DFT results

Within r²SCAN+rVV10, ordered Mg₀.₂₅Hg₀.₇₅S [P4̄3m] is found to have an averaged Mg self-IFC of 108 N/m, an averaged Hg self-IFC of 70 N/m and an averaged S self-IFC of 119 N/m.
BaSrCuGeSi₂ [Fmmm] was studied in r2SCAN, where its energy below which phonons contribute half of the electrical resistivity at 77 K equals 13 meV.